DFT results

HSE06+D3(BJ)//r²SCAN+rVV10 gives a 4-atom Re cluster on α-cristobalite SiO2(101) with 4.9 F per nm² (unreacted with the surface) (remark: the same calculation in r2SCAN+rVV10 missed its lab check; rests on an intact structure that is metastable against reacting with the surface) an energy of the heaped or upright form less the flat-lying form of -0.09 eV. r²SCAN+rVV10 predicts that Zn_4 on β-Si$_3$N$_4$(10$\bar{1}$0) (4.5 NH$_2$ nm⁻² and 4.5 NH nm⁻²) (no reaction with the surface) (remark: this method missed its lab check; may include a change of the surface itself) has an energy of the heaped or upright form less the flat-lying form of -0.66 eV. HSE06+D3(BJ)//r²SCAN+rVV10 predicts that cluster of 6 Mn atoms on freestanding single-layer MoS$_2$ with one S vacancy per 16 top-layer S sites (no reaction with the surface) (remark: the same calculation in r2SCAN+rVV10 missed its lab check; the program warned about an electronic state; its magnetic state differs between methods; the flat form isn't level) has an energy of the heaped or upright form less the flat-lying form of -0.39 eV. r²SCAN+rVV10 predicts that a 4-atom Mg cluster on TiN(111), with a full layer of F in the places of the next N (unreacted with the surface) (remark: this method missed its lab check; an idealized termination) has an energy of the heaped or upright form less the flat-lying form of -0.03 eV.